Calculated properties

* LaY2Ag2 [Cmcm, #63]: r2SCAN average volume of lanthanum atoms by Bader partitioning 26.7 Å^3, average volume of yttrium atoms by Bader partitioning 22.4 Å^3, average volume of silver atoms by Bader partitioning 31.9 Å^3
* Nd5Si3C [P63/mcm, #193]: r2SCAN average volume of neodymium atoms by Bader partitioning 21.5 Å^3, average volume of silicon atoms by Bader partitioning 33.8 Å^3, average volume of carbon atoms by Bader partitioning 18.0 Å^3
* Ag3Cu4F12 [C2/m]: r2SCAN+U average volume of silver atoms by Bader partitioning 16.9 Å^3, average volume of copper atoms by Bader partitioning 9.0 Å^3, average volume of fluorine atoms by Bader partitioning 12.8 Å^3
* TlBaI3 [R-3, #148]: r2SCAN+rVV10 average volume of thallium atoms by Bader partitioning 34.4 Å^3, average volume of barium atoms by Bader partitioning 30.1 Å^3, average volume of iodine atoms by Bader partitioning 57.1 Å^3
* PbTe3 [I4/mmm, #139]: r2SCAN+rVV10 average volume of lead atoms by Bader partitioning 27.7 Å^3, average volume of tellurium atoms by Bader partitioning 34.7 Å^3
* Sc3Al [P63/mmc, #194]: r2SCAN average volume of scandium atoms by Bader partitioning 15.8 Å^3, average volume of aluminum atoms by Bader partitioning 36.8 Å^3
* C12H12N2O2 [P21/c, #14]: r2SCAN+rVV10 average volume of carbon atoms by Bader partitioning 9.3 Å^3, average volume of hydrogen atoms by Bader partitioning 5.2 Å^3, average volume of oxygen atoms by Bader partitioning 16.2 Å^3, average volume of nitrogen atoms by Bader partitioning 15.0 Å^3
* Cu2Ge(PO4)2(OH)2·4H2O [P21/c, #14]: r2SCAN+U average volume of copper atoms by Bader partitioning 9.5 Å^3, average volume of germanium atoms by Bader partitioning 5.9 Å^3, average volume of hydrogen atoms by Bader partitioning 2.0 Å^3, average volume of phosphorus atoms by Bader partitioning 2.8 Å^3, average volume of oxygen atoms by Bader partitioning 15.2 Å^3